Computed values

| Formula | Symmetry | System | Method | Remark | Heat of formation [eV atom⁻¹] | experiment |
|---|---|---|---|---|---|---|
| monoclinic MgInSe2I | #10 | - | DFT-PBE | - | -0.6 | - |
| trigonal WMo3N4 | #156 | ordered P3m1 structure with 6% unlike-atom pairs | PET-OMat-S (machine-learned potential) | - | -0.4 | - |
| AgAu5Sn2 | Pm | - | rSCAN | doubtful: it includes the strain energy of another functional's geometry | 0.0 | - |
| HfSnZr2O6S2 | Fmm2 | - | DFT-r2SCAN | - | -2.7 | - |
| orthorhombic GaAlPN | #25 | - | DFT (LDA) | - | -0.7 | - |
| orthorhombic ZnSnPSb | #24 | - | SevenNet-l3i5 (machine-learned potential) | - | -0.1 | - |
| C15 ZrFe2 | - | - | DFT-PBEsol | - | -0.3 | formation enthalpy -75 kJ/mol |
| monoclinic AuCu7O4 | #10 | - | PBEsol+D3(BJ) | doubtful: it includes the strain energy of another functional's geometry | -0.2 | - |